Crystal & Case & Theory & Remark & Zero-point correction to the transition-state energy (relative to the separated reactants) [eV] & Zero-point correction to the reaction energy (from the separated reactants to the separated products) [eV] \\
\hline
α-cristobalite SiO2(101) with 4.9 single silanols per nm² & reaction La-O-H* + Zr(NMe2)4 → La-O-Zr(NMe2)3* + HNMe2 (next cycle's ligand exchange; following O-H* + LaCp3 → O-La(C5H5)2* + CpH and then O-La(C5H5)2* + H2O → O-La(C5H5)(OH)* + CpH and then O-La(C5H5)(OH)* + H2O → O-La(OH)2* + CpH; the grafted La is bonded to two O and two OH of the surface), 1.63 nm² cell & r2SCAN+rVV10 & the starting surface has a lower form & -0.02 & 0.09 \\